Simulation summary

trigonal La2Y3LuO9 in P3m1, under biaxial strain of +0.8% in the (10-10) plane by SevenNet-l3i5 (machine-learned potential) -> E_strain 0.352 meV atom⁻¹, mean in-plane stress σ∥ (positive = tensile) 0.502 GPa
hunchunite (Au2Pb), (001) in-plane biaxial strain of -1.5%, no out-of-plane cell relaxation by r²SCAN -> E_strain 6.923 meV atom⁻¹, mean in-plane stress σ∥ (positive = tensile) -3.518 GPa
orthorhombic SrMgSn2Se4 in Cmmm, under biaxial strain of +3% in the (100) plane by r²SCAN -> E_strain 13.68 meV atom⁻¹, mean in-plane stress σ∥ (positive = tensile) 2.741 GPa
triclinic RbKH2S2O6 in P1, uniaxial strain ∥ [001]: +3%, transverse dimensions constant by r²SCAN -> E_strain 0.599 meV atom⁻¹, uniaxial stress (+ tensile, − compressive) 0.863 GPa